## PtSnZrS6 in P3m1, no. 156, +2.25% [1-100]/[0001] shear strain
HSE06+D3(BJ) results
remark: without LO-TO splitting
ω_max(Γ): 384 cm-1

## In2AlMg in I-4m2, no. 119, -3% equibiaxial strain in (001)
HSE06 hybrid DFT results
remark: without LO-TO splitting
ω_max(Γ): 210 cm-1

## TiLi2N2 in P-3m1, no. 164
DFT (PBEsol) results
remark: without LO-TO splitting
ω_max(Γ): 689 cm-1

## LiAu3Y4 in P4/mmm, no. 123
r2SCAN meta-GGA results
remark: without LO-TO splitting
ω_max(Γ): 326 cm-1

## GaCdSbTe in R3m, no. 160
SevenNet-0 (machine-learned potential) results
remark: without LO-TO splitting
ω_max(Γ): 162 cm-1

## Al6WNbHf4 in C2/m, no. 12
HSE06 hybrid DFT results
remark: without LO-TO splitting
ω_max(Γ): 326 cm-1

## Cs2PtF4Cl2 in I4/mmm, -2% uniaxial strain along [001]
DFT (PBEsol) results
remark: without LO-TO splitting
ω_max(Γ): 554 cm-1

## BiBa2K2Sb in P-4m2, no. 115, -1.5% equibiaxial strain in (100)
r2SCAN meta-GGA results
remark: without LO-TO splitting
ω_max(Γ): 131 cm-1

## Cu2SiSeS3 in P1, no. 1
r2SCAN meta-GGA results
remark: without LO-TO splitting
ω_max(Γ): 489 cm-1

## ZrHfSe2Te2 in C2/m, no. 12, -1.6% equibiaxial strain in (100)
rVV10 results
remark: without LO-TO splitting
ω_max(Γ): 221 cm-1

## C11b molybdenum digermanide
WC results
remark: without LO-TO splitting
ω_max(Γ): 273 cm-1

## AlCo2Lu2 in Immm, no. 71
r2SCAN meta-GGA results
remark: without LO-TO splitting
ω_max(Γ): 324 cm-1

## Mg4KP3 in P4/mmm, no. 123
PET-MAD-S 1.6+D3(BJ) (machine-learned potential) results
remark: without LO-TO splitting
ω_max(Γ): 372 cm-1

## CdNi6Ta in P4/mmm, no. 123
r2SCAN meta-GGA results
remark: without LO-TO splitting
ω_max(Γ): 260 cm-1

## CoNb4 in I4/m, no. 87
DFT (PBEsol) results
remark: without LO-TO splitting
ω_max(Γ): 260 cm-1

## Cr3Si in Pm-3n, -3.6% biaxial strain in the (110) plane, other dimensions held
HSE06 hybrid DFT results
remark: without LO-TO splitting
ω_max(Γ): 514 cm-1